Calculated properties

[harmonic transition-state theory on optB88-vdW//rev-vdW-DF2] HfH(NH₂)Cl* dissociation into HfHCl* and NH₂* on the Hf/N-terminated HfN(100) surface (remark: the same calculation in rev-vdW-DF2 missed its lab check on barriers): log10 of the forward rate constant in s⁻¹ (200 °C) = 0.6, log10 of the forward rate constant in s⁻¹ (300 °C) = 2.8, log10 of the forward rate constant in s⁻¹ (400 °C) = 4.3, log10 of the backward rate constant in s⁻¹ (300 °C, per site at unit coverages) = 9.6
[harmonic transition-state theory on r2SCAN+rVV10//rev-vdW-DF2] splitting of surface-bound SiCl₄ into adsorbed SiCl₃ and one chlorine adatom on the silicon-terminated (110) face of Mo₃Si precovered with 14.8 fluorine atoms per square nanometer, cell cross-section 1.35 nm^2 (remark: the same calculation in rev-vdW-DF2 missed its lab check on clean surfaces' barriers; the surface itself rearranges; the layer has a lower arrangement that the search missed; the barrier may be too high, as the path starts above the reactants' lowest state; the layer rearranges into a higher form than its reference, and a lower one may exist; may include a further rebuilding of the surface; no saddle was found on the path): log10 of the forward rate constant in s⁻¹ (200 °C) = -10.0, log10 of the forward rate constant in s⁻¹ (300 °C) = -6.0, log10 of the forward rate constant in s⁻¹ (400 °C) = -3.2
[harmonic transition-state theory on optB88-vdW//rev-vdW-DF2] the reaction Al(CH3CH(CH2)CH3)2(Me-amd)* → Al(CH3CH(CH2)CH3)(Me-amd)* + CH3CH(CH2)CH3* on Al-terminated Ni2Al3(10-11), Me-amd: N,N'-dimethylacetamidinate (remark: the same calculation in rev-vdW-DF2 missed its lab check on barriers; the barrier may be too low, as DFT didn't follow the whole path): log10 of the forward rate constant in s⁻¹ (200 °C) = 7.1, log10 of the forward rate constant in s⁻¹ (300 °C) = 8.1, log10 of the forward rate constant in s⁻¹ (400 °C) = 8.7, log10 of the backward rate constant in s⁻¹ (300 °C, per site at unit coverages) = -1.4, log10 of the reaction probability per collision from the gas (300 °C) = 0.0
[harmonic transition-state theory on r2SCAN+rVV10//rev-vdW-DF2] the reaction Ru(dmbd)(CO)3* → Ru(CH3C(CH)C(CH2)CH3)(CO)3* + H* on Ru(10-15) precovered with 5.9 O per nm², 1.69 nm² cell, dmbd: 2,3-dimethylbutadiene (remark: the same calculation in rev-vdW-DF2 missed its lab check on clean surfaces' barriers; the search may have missed a lower arrangement of the layer; may be too fast, as any rise to the separated fragments isn't counted): log10 of the forward rate constant in s⁻¹ (200 °C) = 1.0, log10 of the forward rate constant in s⁻¹ (300 °C) = 3.2, log10 of the forward rate constant in s⁻¹ (400 °C) = 4.7, log10 of the reaction probability per collision from the gas (300 °C, if the layer doesn't block it) = 0.0
[harmonic transition-state theory on r2SCAN+rVV10//rev-vdW-DF2] the reaction Rh(acac)(cod)* → Rh(cod)* + acac* on Rh(211) precovered with 4.5 Si per nm², 1.78 nm² cell, acac: acetylacetonate, cod: 1,5-cyclooctadiene (remark: the same calculation in rev-vdW-DF2 missed its lab check on clean surfaces' barriers; only an estimate, as no saddle converged; the slab's lower magnetic state isn't used; may be too fast, as any rise to the separated fragments isn't counted): log10 of the forward rate constant in s⁻¹ (200 °C) = 9.5, log10 of the forward rate constant in s⁻¹ (300 °C) = 10.0, log10 of the forward rate constant in s⁻¹ (400 °C) = 10.4, log10 of the reaction probability per collision from the gas (300 °C) = 0.0
[harmonic transition-state theory on r2SCAN+rVV10//rev-vdW-DF2] *HCHO → *CH₂ + *O on (CH₃)₃CN*-precovered Mo(110), 2.9 (CH₃)₃CN* nm⁻², cell cross-section 1.75 nm^2 (remark: the same calculation in rev-vdW-DF2 missed its lab check on clean surfaces' barriers): log10 of the forward rate constant in s⁻¹ (200 °C) = 8.6, log10 of the forward rate constant in s⁻¹ (300 °C) = 9.5, log10 of the forward rate constant in s⁻¹ (400 °C) = 10.0, log10 of the backward rate constant in s⁻¹ (300 °C, per site at unit coverages) = -8.0
[harmonic transition-state theory on rev-vdW-DF2] decomposition of SiH₄* to SiH₃* + H* over silicon-terminated tetragonal MoSi₂(112) with preadsorbed bromine (6.5 atoms/nm²), cell cross-section 1.24 nm^2 (remark: this method missed its lab check on clean surfaces' barriers; the surface itself rearranges; the layer has a lower arrangement that the search missed; the layer rearranges into a higher form than its reference, and a lower one may exist): log10 of the forward rate constant in s⁻¹ (200 °C) = 5.6, log10 of the forward rate constant in s⁻¹ (300 °C) = 6.6, log10 of the forward rate constant in s⁻¹ (400 °C) = 7.3
[harmonic transition-state theory on r2SCAN+rVV10//rev-vdW-DF2] reaction SiH4* → SiH3* + H* on Si-terminated PtSi(011) (axes b < a < c) precovered with 3.8 CH3 per nm², cell cross-section 1.58 nm^2 (remark: the same calculation in rev-vdW-DF2 missed its lab check on clean surfaces' barriers): log10 of the forward rate constant in s⁻¹ (200 °C) = 7.0, log10 of the forward rate constant in s⁻¹ (300 °C) = 7.8, log10 of the forward rate constant in s⁻¹ (400 °C) = 8.3, log10 of the backward rate constant in s⁻¹ (300 °C, per site at unit coverages) = -4.2, log10 of the reaction probability per collision from the gas (300 °C, if the layer doesn't block it) = -3.8